r²SCAN+rVV10 run on α-MgCl2 [R-3m] finished: theoretical offset of the lowest direct gap above the band gap E_g in a free-standing single layer = 0.00 eV, IP of the freestanding monolayer = 8.64 eV, vacuum level offset ΔE_vac between the two sides of an isolated layer = 0.00 eV, theoretical ΔE_g (free-standing 1L − bulk) = 0.67 eV, isolated-layer net areal moment density m/A = 0 μB per nm²